[DFT (PBEsol)] monoclinic Ba4CrCuF12 (barium chromium copper fluoride) in No. 12 (remark: doubtful: two programs disagree under PBEsol): largest local magnetic moment (spin contribution) = 2.345 Bohr magnetons
[WC] tetragonal FeCo5Ni2 intermetallic in No. 139, (100) slab, d_slab = 5.2 Å: vacuum work function = 4.41 eV
[DFT (r2SCAN)] Sr2Cu4GaSn3 in P-4m2, neutral Sn vacancy (5-fold site), 30-atom cell, from the pure elements (remark: doubtful): formation energy E_f = 2.03 eV
[vdW-DF3-opt1] Ca2PtP (calcium platinum phosphide), (010)-oriented slab, roughly 9 angstroms thick, using the ordered phase's crystallographic axes: electronic density of states near the Fermi level (within about 0.2 eV) = 0.497 states/eV per atom
[DFT (r2SCAN)] triclinic Y6As2PS3 in No. 2, neutral point defect V(As), calculated in a cell of 36 atoms: electronic density of states near the Fermi level (within about 0.4 eV) = 0.335 states/eV per atom
[hybrid DFT (HSE06)] trigonal Ti2TaMo3 intermetallic in No. 156: electronic density of states near the Fermi level (within about 0.2 eV) = 0.721 states/eV per atom
[DFT (PBEsol)] IrRh4 intermetallic, (110)-oriented slab, ~8 Å thick ({210} of the parent cubic lattice), outermost Rh replaced by Pt: vacuum work function = 5.18 eV
[DFT (PBEsol)] Ru4IrNiAl4 in P4mm, neutral Ru vacancy (site 1 of 4), 40-atom cell: electronic density of states near the Fermi level (within about 0.4 eV) = 0.810 states/eV per atom
[HSE06+D3(BJ)] trigonal Mo3SnS5Se3 in No. 156, neutral point defect V(S) (site 4 of 5), calculated in a cell of 36 atoms (remark: doubtful: the cells may differ in a second way, such as a distortion that only some of them made, so their differences needn't come from the stated change): calculated largest Eg near the Fermi energy = 0.425 eV, calculated occupied-unoccupied gap = 0.425 eV
[DFT (PBEsol)] triclinic Sr3Zn3Ga intermetallic in No. 2, (001) slab, d_slab = 14.6 Å (remark: doubtful: the cell's symmetry or starting geometry may have kept it from a lower structure): specific surface energy = 0.77 J/m²
[DFT (r2SCAN)] tetragonal Co2PdSi2 (cobalt palladium silicide) in No. 127: electronic density of states near the Fermi level (within about 0.4 eV) = 0.512 states/eV per atom
[DFT (PBEsol)] triclinic Zn7Ga3 intermetallic in No. 2 (remark: without LO-TO splitting): maximum zone-center phonon frequency (no LO-TO splitting) = 230 cm-1
[hybrid DFT (HSE06)] monoclinic Ga3Al4BN8 in No. 8, point defect Sn(Ga) (site 2 of 2), on 1 of 12 sublattice sites: calculated largest Eg near the Fermi energy = 2.705 eV, calculated occupied-unoccupied gap = 0.810 eV, net spin magnetisation per cell = 1 Bohr magnetons, largest local magnetic moment (spin contribution) = 0.113 Bohr magnetons
[hybrid DFT (HSE06)] tetragonal Y4ScSe4 (yttrium scandium selenide) in No. 87, (110) slab, d_slab = 12.3 Å: vacuum work function = 2.96 eV
[DFT (LDA)] rhombohedral BaPb3 intermetallic in No. 166, (0001) slab, d_slab = 5.7 Å (remark: doubtful: it includes the strain energy of another functional's geometry): specific surface energy = 0.45 J/m²
[hybrid DFT (HSE06)] trigonal TiVMo2N4 (titanium vanadium molybdenum nitride) in No. 156, (11-20) slab, d_slab = 7.0 Å: vacuum work function = 3.73 eV
[DFT (r2SCAN)] tetragonal Pt2Ni2GeTi in No. 99 (remark: doubtful: the average over energy may be far from the value at the Fermi level itself, and can even change the other way): electronic density of states near the Fermi level (within about 0.4 eV) = 0.428 states/eV per atom
[hybrid DFT (HSE06)] tetragonal Sc3NiZn2 intermetallic in No. 123: electronic density of states near the Fermi level (within about 0.2 eV) = 0.533 states/eV per atom
[DFT (r2SCAN)] Sc2Zr2BiAs in I4mm, neutral Zr-on-Sc antisite (9-fold site), 30-atom cell: electronic density of states near the Fermi level (within about 0.4 eV) = 0.798 states/eV per atom
[hybrid DFT (HSE06)] rhombohedral NaYTl2Cl6 (sodium yttrium thallium chloride) in No. 148, neutral point defect V(Y), 40-site supercell, all Δμ = 0 relative to the elemental phases: formation energy E_f = 10.76 eV
[optB88-vdW] mitrofanovite Pt3Te4, point defect Re(Pt) (next to 3 Pt and 3 Te), on 1 of 12 sublattice sites: electronic density of states near the Fermi level (within about 0.4 eV) = 0.377 states/eV per atom
[hybrid DFT (HSE06)] tetragonal InSbTe2 in No. 123, point defect Pb(Sb), on 1 of 8 sublattice sites (remark: doubtful: it includes the strain energy of another functional's geometry): substitution energy = -0.56 eV
[hybrid DFT (HSE06)] In2GaSb3 in P3m1, Hg substituting for Ga (site 1 of 2), 1 in 8 (remark: doubtful: it includes the strain energy of another functional's geometry): substitution energy = 0.73 eV
[DFT (r2SCAN)] rhombohedral SrLaAsS in No. 160, neutral point defect V(La), calculated in a cell of 28 atoms: calculated largest Eg near the Fermi energy = 0.621 eV, calculated occupied-unoccupied gap = 0.026 eV
[DFT (r2SCAN)] CsAlH2 in Cmcm, (100) surface, 8.9 Å film: ionization potential (IP) = 2.25 eV
[DFT (PBEsol)] monoclinic TiPd2Au4 intermetallic in No. 12: elastic Debye temperature θD = 255.4 K
[PBE0] In4AlGa7P6As6 in P1: calculated VBM–CBM gap = 1.88 eV
[r2SCAN+D3(BJ)-ATM] tetragonal CaPt2GaSi (calcium platinum gallium silicide) in No. 129, (100) slab, d_slab = 8.3 Å: electronic density of states near the Fermi level (within about 0.2 eV) = 0.469 states/eV per atom
[PBEsol+D3] Rb2ZnTe2 in Ibam, As substituting for Te, 1 in 12: net spin magnetisation per cell = 1 Bohr magnetons, largest local magnetic moment (spin contribution) = 0.681 Bohr magnetons
[hybrid DFT (HSE06)] HfRhPtIn intermetallic, (100)-oriented slab, ≈8 Å thick, In → Pb substitution at the outermost In sites: vacuum work function = 4.32 eV
[HSE12s] Ba3In2Bi4 intermetallic, (010)-oriented slab, roughly 7 angstroms thick, using the ordered phase's crystallographic axes: calculated Eg^dir = 0.451 eV
[rev-vdW-DF2] hexagonal TiMoS2Te2 in No. 187: electronic density of states near the Fermi level (within about 0.4 eV) = 0.670 states/eV per atom